Calculated properties

Compound	Space group	System	Method	Result	lab value
CeNiGe	P6<sub>3</sub>/mmc	-	HSE06	theoretical E<sub>g</sub> 0.5 eV	-
MgCd2ZnSe4	P-42m	-	AM05	C33 64.44 GPa; C44 23.62 GPa; ν<sub>VRH</sub> 0.360; polycrystalline P-wave velocity 3.849 km s⁻¹; transverse sound velocity v<sub>t</sub> of the polycrystalline aggregate 1.800 km s⁻¹; elastic-constant Debye temperature T<sub>D</sub> 202.9 K	-
In<sub>3</sub>AlP<sub>3</sub>As	Pmm2	-	PET-MAD-S 1.6 (machine-learned potential)	V/N 25 Å^3/atom	-
Cd<sub>2</sub>GeSiN<sub>4</sub>	I-4	-	PET-OMAD-S (machine-learned potential)	G<sub>VRH</sub> 72.74 GPa; Young's modulus E in the Hill approximation 190.6 GPa; C11 248.3 GPa; C12 132.2 GPa; C13 139.7 GPa; C33 194.9 GPa	-
ThCr<sub>2</sub>Ge<sub>2</sub>	I4/mmm	at 7.5 GPa	PBEsol	cell parameter a 4.011 Å; lattice parameter c 10.46 Å; ρ 9.501 g/cm3; average nearest-neighbour interatomic distance 2.561 Å	ThCr2Ge2 (ThCr2Si2 type, I4/mmm) at ambient pressure: a = 4.11, c = 10.83 Å
ZnHgSeTe	P3m1	-	Stillinger-Weber (force field)	G<sub>VRH</sub> 18.22 GPa; Young's modulus E in the Hill approximation 48.93 GPa; C11 77.69 GPa; C12 39.70 GPa; C13 37.51 GPa; C33 81.94 GPa	-
FeGe<sub>2</sub>F<sub>6</sub>	P-1	(001) biaxial strain, ε<sub>∥</sub> = -3%, ε<sub>⊥</sub> = 0	r2SCAN+rVV10	average nearest-neighbour interatomic distance 1.884 Å; shortest center-to-vertex distance in the Fe coordination polyhedron 2.004 Å; longest Fe bond length in the first coordination shell 2.075 Å	-
FeCu<sub>3</sub>Ni<sub>3</sub>	I4mm	-	SCAN+rVV10	density of states within about 0.2 eV of the Fermi energy 0.852 states/eV per atom; spin polarisation near the Fermi level -49.15 %; maximum local spin moment 2.873 μ_B	-